Simulation summary

r2SCAN+rVV10 gives a (11̄0)-oriented triclinic C₁₃H₇NF₄ surface [No. 2] a surface energy γ of 0.1 J/m².
r²SCAN gives the (211) surface of V6GeP [Pm-3] a surface energy γ of 2.4 J/m².
r²SCAN predicts that a (101̄4)-oriented ilmenite-type ZnTiO₃ surface has a surface energy γ of 0.9 J/m².
r²SCAN predicts that a (110)-oriented monoclinic CuMnTeO₆ surface [No. 7] has a surface energy γ of 0.9 J/m².
r²SCAN predicts that the (110) surface of TiRe2 [I4/mmm] has a surface energy γ of 3.1 J/m².
r²SCAN gives a (111̄)-oriented monoclinic Ta₂O₃(TeO₃)₂ surface [No. 14] a surface energy γ of 0.8 J/m².
r²SCAN gives a (011̄1)-oriented delta-Ni₂Al₃ surface (NSP calculation) a surface energy γ of 1.8 J/m².
r²SCAN gives the (0001) surface of Cs2LiScCl6 [R-3m] a surface energy γ of 0.2 J/m².
r2SCAN+rVV10 predicts that the (310) surface of Ag2HgTeBr2 [Cmc21] (remark: perhaps lowered by a distortion) has a surface energy γ of 0.2 J/m².
r²SCAN gives a (331)-oriented cubic Ti₂CrRh surface [No. 225] a surface energy γ of 2.2 J/m².
r²SCAN gives a (011̄5)-oriented rhombohedral Zr₂FeCo₃ surface [No. 166] a surface energy γ of 2.3 J/m².
GGA-PBEsol predicts that the (110) surface of Cr3Si [Pm-3n] (no spin) has a surface energy γ of 3.5 J/m².
r²SCAN gives a (112̄2)-oriented hexagonal Ba₃MnN₃ surface [No. 176] a surface energy γ of 0.6 J/m².
r²SCAN gives a (112̄2)-oriented trigonal Ti₉O₂N₄ surface [No. 165] a surface energy γ of 2.3 J/m².
r²SCAN predicts that a (100)-oriented tetragonal Na₂MnSnS₄ surface [No. 82] has a surface energy γ of 0.5 J/m².
r²SCAN gives a (310)-oriented orthorhombic Y₆Ni₂Rh surface [No. 71] (NSP calculation) a surface energy γ of 1.2 J/m².
r²SCAN gives the (110) surface of CsSbO2 [C2/c] a surface energy γ of 0.2 J/m².
r²SCAN gives a (101̄)-oriented monoclinic KSbB₂O₆ surface [No. 9] (remark: may be polar) a surface energy γ of 0.8 J/m².
r²SCAN gives a (010)-oriented orthorhombic BaSiN₂ surface [No. 64] a surface energy γ of 0.5 J/m².
r²SCAN predicts that a (110)-oriented cubic Mn₂₄Al₅ surface [No. 217] has a surface energy γ of 1.6 J/m².
r²SCAN predicts that a (110)-oriented β-ZnP₂ surface has a surface energy γ of 0.6 J/m².
r²SCAN gives a (112̄)-oriented monoclinic Hf₂BeSi surface [No. 11] a surface energy γ of 2.2 J/m².
GGA-PBEsol predicts that the (0001) surface of Th3TlC2 [P63/mmc] has a surface energy γ of 0.9 J/m².
r²SCAN gives the (001) surface of Y2Si3O3N4 [P-421m] a surface energy γ of 1.9 J/m².
r²SCAN predicts that a (110)-oriented monoclinic RbCu₂S₃ surface [No. 12] has a surface energy γ of 0.0 J/m².
r²SCAN gives a (312̄)-oriented monoclinic Hf₂NiGa₃ surface [No. 8] (NSP calculation) a surface energy γ of 1.7 J/m².
r2SCAN+rVV10 predicts that a (112)-oriented tetragonal Nd₂MgZnAs₂O₂ surface [No. 115] has a surface energy γ of 1.3 J/m².
r²SCAN predicts that a (001)-oriented monoclinic Ba₂BiTaO₆ surface [No. 12] has a surface energy γ of 0.7 J/m².
r²SCAN predicts that a (101)-oriented tetragonal Li₂CaSiSe₄ surface [No. 121] has a surface energy γ of 0.4 J/m².
GGA-PBEsol gives a (112̄3)-oriented rhombohedral Zr₂NiAl₃ surface [No. 166] (NSP calculation) a surface energy γ of 2.0 J/m².
r²SCAN predicts that the (151) surface of HfCoSi3 [Cmmm] (no spin) has a surface energy γ of 1.9 J/m².
r²SCAN gives the (10-1) surface of Sr2CaMoO6 [P21/c] a surface energy γ of 1.1 J/m².